compound	symmetry	functional	theoretical E_g^dir [eV]
ZnPb3S2Se2	I4/mmm	LAK	0.766
BiCuO2	Immm	rVV10	0.672